Simulation summary

compound & symmetry & system & method & density of states within about 0.4 eV of the Fermi level [states/eV per atom] \\
\hline
Cr3Si-type Mo3Sn & - & Bi_{Sn}, on 1 of 8 sublattice sites & r2SCAN & 0.564 \\
Ni6PtGe4 & P3m1 & In substituting for Ge (site 1 of 4), 1 in 12 & rMS-RPBEl & 0.549 \\